bare Si(100), with buckled dimers (p(2×2)) versus amorphous SiO2 with 4.1 OH per nm², initial uptake of methylsilane with no inhibitor, precursor at 10 Pa by transition-state theory on rev-vdW-DF2//r²SCAN+rVV10 (no better than guessing on published processes) (remark: this method missed its lab check on sticking probabilities; first steps on ideal surfaces, not a film's selectivity; one patch of a glass that a learned potential made; the slab has a lower form; this approach missed its lab check on selectivity; uptake on bare Si may be too low) → log10 uptake rate ratio (bare Si to SiO2) at 400 °C 8.9, log10 uptake rate ratio (bare Si to SiO2) at 500 °C 7.5